[PBEsol on rescaled r²SCAN geometries] NiAl (Pm-3m, cubic), freestanding (100) thin film (t = 1.29 nm), 9 atomic layers thick, Al-terminated top and bottom, top side covered with 6.1 ordered N adatoms per nm²: density of states at the Fermi energy per conductor atom = 0.510 states/(eV atom)